Computed values

[ωB97X-D3(BJ)] gaseous HfCl2(NH3)⁻, doublet, in loosely held pieces, anion of: amminedichlorohafnium: shortest Hf–Cl interatomic distance = 2.407 Å, interatomic distance d(Hf-N) = 3.959 Å